First-principles data

With r²SCAN+rVV10, we obtain for a KNbO3(001) thin-film capacitor (polar tetragonal P4mm phase) with Co-terminated CoAl(001) electrodes at zero bias (short circuit) (17 cation planes thick, ending in NbO2, CsCl-type CoAl strained to fit the film, abrupt single-domain model) (remark: not checked against measurements; carriers spilled into the film in r2SCAN+rVV10, so barriers and fields reflect a pinned band edge, not the interface) a polarisation along the film normal at mid-thickness as a proportion of its bulk value of 64 %.